DFT results

N on O's site in amorphous InGaZnO4, at an O site originally bonded to Ga at 1.83 Å, Zn at 1.93 Å, Zn at 1.96 Å by HISS (remark: a learned potential made the glass; not checked against measurements, and a related check on crystals missed; one site in one model; includes a lasting rearrangement of the glass) => Ec − ε(+/-) 1.46 eV, ε(+/-) − Ev 2.03 eV